When Mg4ZrAg5(110) surface (space group P4/mmm) (slab thickness = 4.5 Å) is calculated with GGA-PBEsol, the surface energy γ is 1.09 J/m^2.